Calculated properties

At the r2SCAN+rVV10 level, hexagonal Rb3Bi shows a shear modulus of 6 GPa and a Young's modulus of 14 GPa.